At the r2SCAN meta-GGA level, a neutral Al-on-Sc antisite in Sc3AlN4 [P-43m] (32-atom cell, from the pure elements) shows a ΔE_f of 0.74 eV.